First-principles data

At the DFT (PBEsol) level, Sc<sub>3</sub>Ga<sub>3</sub>WO<sub>12</sub> [R3] (on the lattice of In3Ga3WO12) shows a nearest-neighbor distance averaged over all atoms of 1.946 angstrom and a Sc-site bond length averaged over the 7 nearest neighbours of 2.210 angstrom.

At the DFT (PBEsol) level, VNbO<sub>4</sub> [P-4m2] (on the lattice of LuNbO4) shows a nearest-neighbor distance averaged over all atoms of 1.979 angstrom and a V-site bond length averaged over the 4 nearest neighbours of 1.995 angstrom.

At the DFT (PBEsol) level, a 2D form of VS<sub>2</sub> (vanadium disulfide) (+1.6% biaxial strain in its plane) shows a nearest-neighbor distance averaged over all atoms of 2.341 angstrom, a geometric thickness (center to center of the outermost atoms) of 2.912 angstrom, a shortest V nearest-neighbour distance of 2.341 angstrom and a maximum distance from V to its first-shell neighbors of 2.341 angstrom.

At the DFT (PBE) level, Sr<sub>2</sub>In<sub>2</sub>AlPb [P3m1] (+3.6% uniaxial strain along [1-100], other dimensions held) shows a nearest-neighbor distance averaged over all atoms of 3.133 angstrom, a shortest Pb nearest-neighbour distance of 3.084 angstrom and a maximum distance from Pb to its first-shell neighbors of 3.484 angstrom.